compound & space group & method & remark & BeZn$_2$Te$_3$–BeCd$_2$Te$_3$ mixing energy (Imm2 endmembers as reference) [meV per atom] \\
\hline
BeZnCdTe$_3$ & Cc, #9 & HSE & doubtful: it includes the strain energy of another functional's geometry & 4.447 \\